Crystal & System & Method & Lowest Wiberg bond order from Pb to water & Highest Wiberg bond order from Pb to water \\
\hline
[Pb(H$_{2}$O)$_{6}$]²⁺ complex in water & distorted pentagonal pyramidal, singlet & ωB97M-V/SMD//B3LYP-D4 with no outer waters & 0.15 & 0.26 \\